Computed values

| Compound | Case | Functional | Remark | Result |
|---|---|---|---|---|
| a-Si3N4 with an areal density of 4.3 per nm² for NH2 and 4.3 per nm² for NH | reaction [C11H19O2]* + Hf(NMe2)4 → NMe2* + [C11H19O2]Hf(NMe2)3 (Hf(NMe2)4 = tetrakis(dimethylamido)hafnium) at a full inhibitor layer of 2,2,6,6-tetramethyl-3,5-heptanedione (enol) (bound by Hthd + NH2* → C11H19O2* + NH3; 1.7 per nm²), supercell area 1.16 nm², p_gas = 10 Pa | transition-state theory on rev-vdW-DF2//r²SCAN+rVV10 | not checked against measurements; from a constrained structure, not a true saddle; its edge-sharing tetrahedra may be unusually reactive; one patch of a glass that a learned potential made; the slab has a lower form; with estimated vibrations | log10 of the rate constant of the reaction from the adsorbed state in s⁻¹ (250 °C) -60.0 |
| wurtzite-type CoO(0001) surface with a bridging OH coverage of 5.7 nm⁻² (model of the native oxide of Co) | reaction O-H* + Ru(EtCp)2 → O-Ru(EtCp)* + EtCpH (Ru(EtCp)2 = bis(ethylcyclopentadienyl)ruthenium) at a full inhibitor layer of aniline (bound by aniline + OH* → C6H6N* + H2O; 3.6 per nm²), less one molecule per cell,, supercell area 1.40 nm², p_gas = 10 Pa | transition-state theory on HSE06-D3(BJ)//r²SCAN+rVV10 | not checked against measurements; the reference layer relaxed to a lower form; with estimated vibrations | log10 of the rate constant of the reaction from the adsorbed state in s⁻¹ (250 °C) -20.9 |
| pristine Cu(111) | reaction [C5H4N]* + Hf(OtBu)4 → OtBu* + [C5H4N]Hf(OtBu)3* (Hf(OtBu)4 = tetrakis(tert-butoxo)hafnium) at a full inhibitor layer of pyridine (bound by pyridine → C5H4N* + ½ H2; 4.7 per nm²), supercell area 1.48 nm², p_gas = 10 Pa | transition-state theory on rev-vdW-DF2//r²SCAN+rVV10 | not checked against measurements; a surface atom is drawn up, over an unknown barrier; from a constrained structure, not a true saddle; with estimated vibrations | log10 of the rate constant of the reaction from the adsorbed state in s⁻¹ (250 °C) -32.0 |
| amorphous Al2O3 with 7.2 OH/nm² | reaction PhCOOH → C7H5O2* + H* (by O-H scission; PhCOOH = benzoic acid), supercell area 1.11 nm², p_gas = 10 Pa | transition-state theory on ωB97M-V//r²SCAN+rVV10 | r2SCAN+rVV10 missed its lab check on sticking probabilities; includes a surface proton's move; one patch of a glass that a learned potential made; other bonds change too; the slab has a lower form | log10 of the rate constant of the reaction from the adsorbed state in s⁻¹ (250 °C) 10.8 |
| pristine Ru(0001) | reaction HfCpCl3 → C5H4Cl3Hf* + H* (by C-H scission; HfCpCl3 = trichloro(cyclopentadienyl)hafnium) at a full inhibitor layer of acetic acid (bound by AcOH → C2H3O2* + ½ H2; 7.6 per nm²), less one molecule per cell,, supercell area 1.57 nm², p_gas = 10 Pa | transition-state theory on rev-vdW-DF2//r²SCAN+rVV10 | not checked against measurements; with estimated vibrations | log10 of the rate constant of the reaction from the adsorbed state in s⁻¹ (250 °C) -2.9 |
| amorphous HfO2 with 6.7 OH/nm² | reaction [C2H2N3]* + Hf(NMe2)4 → NMe2* + [C2H2N3]Hf(NMe2)3* (Hf(NMe2)4 = tetrakis(dimethylamido)hafnium) at a full inhibitor layer of 1,2,4-triazole (bound by triazole + OH* → C2H2N3* + H2O; 4.2 per nm²), less one molecule per cell,, supercell area 1.19 nm², p_gas = 10 Pa | transition-state theory on optB88-vdW//r²SCAN+rVV10 | not checked against measurements; from a constrained structure, not a true saddle; one patch of a glass that a learned potential made; with estimated vibrations | log10 of the rate constant of the reaction from the adsorbed state in s⁻¹ (250 °C) 1.8 |
| pristine Mo(110) | reaction SiH2(NEt2)2 → SiH(NEt2)2* + H* (SiH2(NEt2)2 = bis(diethylamino)silane) at a full inhibitor layer of butanethiol (bound by BuSH → C4H9S* + ½ H2; 5.9 per nm²), supercell area 1.54 nm², p_gas = 10 Pa | transition-state theory on rev-vdW-DF2//r²SCAN+rVV10 | not checked against measurements; a surface atom is drawn up, over an unknown barrier; from a constrained structure, not a true saddle; with estimated vibrations | log10 of the rate constant of the reaction from the adsorbed state in s⁻¹ (250 °C) -51.3 |
| amorphous SiO2 with 4.1 OH/nm² | reaction O-H* + MoF6 → O-MoF5* + HF at a full inhibitor layer of butylphosphonic acid (bound by BuPO3H2 + OH* → PC4H10O3* + H2O; 3.4 per nm²), supercell area 1.45 nm², p_gas = 10 Pa | transition-state theory on rev-vdW-DF2//r²SCAN+rVV10 | not checked against measurements; one patch of a glass that a learned potential made; the slab has a lower form; with estimated vibrations | log10 of the rate constant of the reaction from the adsorbed state in s⁻¹ (400 °C) -6.5 |
| pristine W(110) | reaction [CHO2]* + HfCp(NMe2)3 → NMe2* + [CHO2]Hf(C5H5)(NMe2)2* (HfCp(NMe2)3 = (cyclopentadienyl)tris(dimethylamido)hafnium) at a full inhibitor layer of HCOOH (bound by HCOOH → CHO2* + ½ H2; 7.4 per nm²), less one molecule per cell,, supercell area 1.48 nm², p_gas = 10 Pa | transition-state theory on rev-vdW-DF2//r²SCAN+rVV10 | not checked against measurements; an unconfirmed saddle; with estimated vibrations | log10 of the rate constant of the reaction from the adsorbed state in s⁻¹ (250 °C) -17.2 |
| clean TiN(100) | reaction RuCp2 → C10H9Ru* + H* (by C-H scission, on the surface's metal atoms; RuCp2 = bis(cyclopentadienyl)ruthenium) at a full inhibitor layer of acetylacetone (enol) (bound by Hacac → C5H7O2* + ½ H2; 3.4 per nm²), supercell area 1.78 nm², p_gas = 10 Pa | transition-state theory on optB88-vdW//r²SCAN+rVV10 | not checked against measurements; from a constrained structure, not a true saddle; with estimated vibrations | log10 of the rate constant of the reaction from the adsorbed state in s⁻¹ (250 °C) -41.8 |
| adsorbate-free Si0.5Ge0.5(100) with p(2×2) dimer buckling | reaction PH2(tBu) → PH2* + tBu* (PH2(tBu) = (tert-butyl)phosphine), supercell area 1.22 nm², p_gas = 10 Pa | transition-state theory on rev-vdW-DF2//r²SCAN+rVV10 | this method missed its lab check on sticking probabilities; a lower path may exist; one random arrangement of the alloy; with estimated vibrations | log10 of the rate constant of the reaction from the adsorbed state in s⁻¹ (250 °C) -10.6 |
| bare C54-TiSi2(001) | reaction BuSH → C4H9S* + H* (by C-H scission; BuSH = butanethiol), 1.57 nm² cell, gas at 10 Pa | transition-state theory on rev-vdW-DF2//r²SCAN+rVV10 | this method missed its lab check on sticking probabilities; other bonds change too; the slab has a lower form; with estimated vibrations | log10 of the rate constant of the reaction from the adsorbed state in s⁻¹ (250 °C) 4.1 |
| amorphous WO3 with an OH density of 4.1 nm⁻², as a model of native W oxide | reaction Hf(NO3)4 → Hf(NO3)3* + NO3*, supercell area 1.46 nm², p_gas = 10 Pa | transition-state theory on HSE06-D3(BJ)//r²SCAN+rVV10 | r2SCAN+rVV10 missed its lab check on sticking probabilities; one patch of a glass that a learned potential made; the saddle covers only part of the step; with estimated vibrations | log10 of the rate constant of the reaction from the adsorbed state in s⁻¹ (250 °C) 5.5 |
| Si(100)-(2×1), with one H on each dimer atom | reaction HfI4 → HfI3* + I* (opening one of the surface's Si-Si bonds), 1.18 nm² cell, gas at 10 Pa | transition-state theory on rev-vdW-DF2//r²SCAN+rVV10 | this method missed its lab check on sticking probabilities; a lower path may exist; with estimated vibrations | log10 of the rate constant of the reaction from the adsorbed state in s⁻¹ (250 °C) -9.2 |
| amorphous Ta2O5 with 4.7 OH/nm² | reaction [C5H13O2Si]* + Ru(tmm)(CO)3 → [C5H13O2Si]Ru(tmm)(CO)2* + CO (Ru(tmm)(CO)3 = tricarbonyl(trimethylenemethane)ruthenium) at a full inhibitor layer of trimethoxy(propyl)silane (bound by Si(nPr)(OMe)3 + H* → SiC5H13O2* + CH4O; 1.6 per nm²), supercell area 1.27 nm², p_gas = 10 Pa | transition-state theory on HSE06-D3(BJ)//r²SCAN+rVV10 | not checked against measurements; an unconfirmed saddle; one patch of a glass that a learned potential made; the slab has a lower form; with estimated vibrations | log10 of the rate constant of the reaction from the adsorbed state in s⁻¹ (250 °C) -5.5 |
| pristine Co(0001) | reaction [C5H14NSi]* + CoCp2 → C5H5* + [C5H14NSi]Co(C5H5)* (CoCp2 = bis(cyclopentadienyl)cobalt) at a full inhibitor layer of (dimethylamino)trimethylsilane (bound by SiMe3(NMe2) → SiC5H14N* + ½ H2; 2.0 per nm²), supercell area 1.47 nm², p_gas = 10 Pa | transition-state theory on optB88-vdW//r²SCAN+rVV10 | not checked against measurements; from a constrained structure, not a true saddle; its electronic state is in doubt; with estimated vibrations | log10 of the rate constant of the reaction from the adsorbed state in s⁻¹ (250 °C) -13.9 |
| hydroxylated m-ZrO2(-111) with 4.5 × 10¹⁴ bridging OH/cm² | reaction MoCl5 → MoCl4* + Cl* at a full inhibitor layer of acetic acid (bound by AcOH + OH* → C2H3O2* + H2O; 4.5 per nm²), less one molecule per cell,, supercell area 1.33 nm², p_gas = 10 Pa | transition-state theory on rev-vdW-DF2//r²SCAN+rVV10 | not checked against measurements; a higher saddle may lie on the way; an unconfirmed saddle; with estimated vibrations | log10 of the rate constant of the reaction from the adsorbed state in s⁻¹ (400 °C) 7.4 |
| amorphous TiO2 with 4.1 OH per nm² | reaction SiMe3(NMe2) → SiMe3* + NMe2* (SiMe3(NMe2) = (dimethylamino)trimethylsilane), 1.46 nm² cell, gas at 10 Pa | transition-state theory on optB88-vdW//r²SCAN+rVV10 | r2SCAN+rVV10 missed its lab check on sticking probabilities; one patch of a glass that a learned potential made; with estimated vibrations | log10 of the rate constant of the reaction from the adsorbed state in s⁻¹ (250 °C) 3.2 |